Simulation summary

Q: What does r2SCAN on HSE06 geometries give for Cu on B's site in c-BN (charge +1, spin 3/2, about Td symmetry, nucleus: B with 4 N at 1.54 to 1.57 Å, 2.61 Å from the atom with the most spin, mean of 12 alike) (remark: the sign means little, as η is near 1)?
A: The boron-11 quadrupole coupling constant (QCC) is -0.25 MHz.